Simulation summary

| formula | space group | theory | average distance from Pt to its 6 nearest neighbors [Å] | average distance from Ge to its 6 nearest neighbors [Å] |
|---|---|---|---|---|
| PtGe3Se4Te4 | Cm | rVV10 | 2.695 | 2.844 |